Simulation summary

Q: What does r2SCAN give for monoclinic ordered GeSe0.25Te0.75 [C2/m, monoclinic] (remark: doubtful: the gap is so narrow that the bands may be inverted)?
A: The reciprocal of the direction-averaged inverse hole effective mass is 0.021 m_0.

Task: estimate the PBEsol result for trigonal TiSiC2 [P3m1, trigonal].
Answer: reciprocal of the direction-averaged inverse hole effective mass 0.568 m_0

Q: What does GLLB-SC give for orthorhombic silicon(IV) selenide (+1.5% biaxial strain in the (100) plane)?
A: The reciprocal of the direction-averaged inverse hole effective mass is 1.384 m_0.

Task: estimate the PBE result for O3-NaScO2 (remark: doubtful).
Answer: reciprocal of the direction-averaged inverse hole effective mass 1.011 m_0

Q: What does PBEsol give for monoclinic ZrGeSi2O8 [C2, monoclinic] (-4.5% biaxial strain in the (100) plane) (remark: doubtful)?
A: The reciprocal of the direction-averaged inverse hole effective mass is 3.134 m_0.

Q: What does GLLB-SC give for Ba2BiSbO6 [Fm-3m] (+1.2% biaxial strain in the (001) plane)?
A: The reciprocal of the direction-averaged inverse hole effective mass is 0.670 m_0.

Q: What does rev-vdW-DF2 give for trigonal GeBi4Te7 [P-3m1, trigonal] (at 1 GPa)?
A: The reciprocal of the direction-averaged inverse hole effective mass is 0.062 m_0.

Task: estimate the PBE result for a 2D slab of Sn3S4Se2 (+1.5% biaxial strain in its plane).
Answer: reciprocal of the direction-averaged inverse hole effective mass 0.478 m_0

Q: What does r2SCAN give for trigonal ordered ZnSe0.5Te0.5 [P3m1, trigonal]?
A: The reciprocal of the direction-averaged inverse hole effective mass is 0.312 m_0.

Task: estimate the PBEsol result for NaInI2O6 [Pc] (remark: doubtful).
Answer: reciprocal of the direction-averaged inverse hole effective mass 1.512 m_0

Q: What does LDA give for cubic ZrCoSb [F-43m, cubic] (on the lattice of ZrCoBi)?
A: The reciprocal of the direction-averaged inverse hole effective mass is 1.243 m_0 and the highest spin moment of any atom is 0.000 μ_B.

Q: What does PBE give for orthorhombic Pb2TiSnO6 [Pmm2, orthorhombic]?
A: The reciprocal of the direction-averaged inverse hole effective mass is 0.621 m_0.